Calculated properties

[r²SCAN + T-matrix and Boltzmann transport] alpha-Ge, Na_i, [defect] = 1×10²⁰ cm⁻³, q = +1, ignoring scattering from mobile carriers (remark: this method missed its lab check on dopants that give free carriers): lattice thermal conductivity at 200 K = 70.2 W/(m K), lattice thermal conductivity at 400 K = 35.7 W/(m K), lattice thermal conductivity at 600 K = 24.0 W/(m K)
[HSE06 (partly with r²SCAN force constants) + T-matrix and Boltzmann transport] 3C-SiC (F-43m), interstitial Na, charge +1, no free-carrier scattering, 1e20 defects/cm³ (remark: the same calculation in r2SCAN missed its lab check on dopants that give free carriers; the defect's scattering is probably a little low; may not be converged in the phonon mesh): lattice thermal conductivity at 200 K = 448 W/(m K), lattice thermal conductivity at 400 K = 216 W/(m K), lattice thermal conductivity at 600 K = 148 W/(m K)